optB88-vdW//r2SCAN+rVV10 run on amorphous HfO₂ with 6.7 OH/nm², reaction O-H* + MoCl5 → O-MoCl4* + HCl at a full inhibitor layer of (dimethylamino)trimethylsilane (bound by SiMe3(NMe2) + H* → SiC3H9* + C2H7N; 2.5 per nm²), 1.19 nm² surface unit cell (remark: not checked against measurements; a product has no bond to the surface, and might desorb; a surface atom is drawn up, over an unknown barrier; one patch of a glass that a learned potential made; the separated products may be too high) finished: reaction energy from the separated reactants to the separated products = -1.13 eV
r2SCAN ΔSCF run on amorphous Al2O3 between TiN(001) electrodes with 5.2 more O per nm², O atom (bonded to 3 Al at 1.78 to 1.82 Å; 2.7 Å from the defect's centre; 3.8 Å into the amorphous Al2O3 from the electrode's outer plane) at an O vacancy (3.9 Å into the amorphous Al2O3 from the electrode's outer plane) in a stack (remark: atoms' shifts narrowly missed their lab check; one small model of the interface; the stack has a lower, rebuilt form) finished: XPS binding-energy shift of O 1s from the same atom's defect-free value = 0.76 eV